Computed values

At the binary-encounter-Bethe (BEB) theory on Hartree-Fock orbitals with an ωB97M-V threshold level, gaseous Sn(OMe)3 (name: trimethoxotin) (remark: not checked against measurements) shows a total cross section for ionization by electron impact at 70 eV of 15.9 Å², a total cross section for ionization by electron impact at 100 eV of 15.9 Å², a total cross section for ionization by electron impact at 200 eV of 13.0 Å², a total cross section for ionization by electron impact at 500 eV of 7.84 Å² and a total cross section for ionization by electron impact at 1000 eV of 4.79 Å².
At the binary-encounter-Bethe (BEB) theory on Hartree-Fock orbitals with an ωB97M-V threshold level, gaseous GeH2F (name: fluorogermyl radical) (remark: not checked against measurements) shows a total cross section for ionization by electron impact at 70 eV of 4.80 Å², a total cross section for ionization by electron impact at 100 eV of 4.71 Å², a total cross section for ionization by electron impact at 200 eV of 3.81 Å², a total cross section for ionization by electron impact at 500 eV of 2.29 Å² and a total cross section for ionization by electron impact at 1000 eV of 1.40 Å².